DFT results

When Rh_i in monoclinic hafnium oxide (space group P21/c, #14) (charge 0, spin 1/2, about C1 symmetry, nucleus: O with 3 Hf at 2.10 to 2.14 Å and 1 Rh at 2.22 Å, 2.22 Å from the atom with the most spin) is calculated with r2SCAN on HSE06 geometries (remark: this charge is never the stable one; the sign means little, as η is near 1), the ¹⁷O quadrupolar coupling constant C_Q is 2.38 MHz.
We ran r2SCAN on HSE06 geometries on Ni_Hf in zircon-type hafnium silicate (charge -1, spin 3/2, about Cs symmetry, nucleus: O with 1 Si at 1.63 Å, 1 Ni at 2.10 Å and 1 Hf at 2.21 Å, 2.1 Å from the atom with the most spin, mean of 2 alike) (remark: the sign means little, as η is near 1) and found that its ¹⁷O quadrupolar coupling constant C_Q is -4.08 MHz.